Computed values

formula	space group	system	method	result
Cu2SiSe2S	#36	-	r2SCAN+rVV10	magnetic moment 0.00 μB/atom
Be2Sn3Se3S3Br4	#10	-	DFT (r2SCAN)	calculated band gap 1.17 eV
GeSi3C4	#186	B incorporated on the C sublattice	the study of a defect in DD-RSH-CAM (on r2SCAN+rVV10's structures)	defect's acceptor level by DD-RSH-CAM, above the valence-band top 0.62 eV; defect's deepest level by DD-RSH-CAM, from the nearer band edge 0.62 eV
CaSi2S5	#122	-	DFT (r2SCAN)	density 2.34 g/cm³; energy above competing phases 57 meV/atom; cohesive energy 4.42 eV/atom
SnIrCl5	#4	(001) surface	DFT (r2SCAN)	surface energy 0.03 J/m2
CaCu2O4	#88	(001) surface, slab: large	the study of adsorption in HSE06 (starting from r2SCAN's structures)	adsorption energy of OH by HSE06 1.09 eV
Li3Ag4Cd6In7S20	I-4	-	DFT (r2SCAN)	bulk modulus 51 GPa
CsBe4P3	#123	-	QSGW with the vertex	band gap by QSGW with the vertex 1.87 eV; least direct gap by QSGW with the vertex 1.99 eV
Ca7La16BeSn8O48	P1	-	a learned potential, on a structure that the potential relaxed and DFT didn't	volume by a learned potential, on a structure that it relaxed and DFT didn't 14.00 Å³ per atom; formation energy by a learned potential, on a structure that it relaxed and DFT didn't -3.186 eV per atom; energy above rivals by a learned potential, on a structure that it relaxed and DFT didn't 26 meV per atom
NbGa2Al	#119	-	r2SCAN+rVV10	formation energy -0.43 eV/atom
Rb3Ba2La3Pt4Zn4C12	#164	-	r2SCAN+rVV10	formation energy -0.42 eV/atom
ThMo6Se8	R-3	-	DFT (r2SCAN)	density 7.66 g/cm³; energy above competing phases -2 meV/atom; cohesive energy 4.85 eV/atom